Calculated properties

r²SCAN+D3(BJ) predicts that orthorhombic Cd2 Mg1 O4 Sn1 (Amm2, orthorhombic) (-1% [010] uniaxial strain) has a calculated E_g (direct) of 0.818 eV. PET-MAD-S 1.6 (machine-learned potential) predicts that CsCl-type RuSi (Pm-3m, cubic) (-2% [110] uniaxial strain) has a volume per atom of 12.3 Å^3/atom. r²SCAN predicts that a sheet of La2OSe2 has a mean in-plane stiffness (2D Young's modulus) of 163.6 N/m. SCAN predicts that orthorhombic Li2 S4 Sn1 Zn1 (Pmn2₁, orthorhombic) has a conduction-band effective mass of 0.31 m₀.